Computed values

| Crystal | Case | Functional | Remark | IP [eV] |
|---|---|---|---|---|
| gallium telluride (GaTe) | ultrathin sheet | rSCAN | - | 5.55 |
| NbSeSCl2 | sheet | DFT-PBE | - | 5.21 |
| Bi2Te2S | sheet, +1% biaxial strain in its plane | DFT-PBEsol | - | 5.46 |
| potassium fluoride (KF) | ultrathin sheet | DFT-PBEsol | - | 5.98 |
| tungsten telluride (WTe2) | ultrathin sheet | DFT-PBE | - | 4.70 |
| Cu2WS2Se2 | ultrathin sheet, biaxially strained in plane by -0.8% | DFT (LDA) | doubtful | 5.75 |
| ZnS | sheet | DFT-PBEsol | - | 6.05 |
| PbSO4 | ultrathin sheet, constrained to the SnSO4 lattice | HSE06@PBE | - | 9.23 |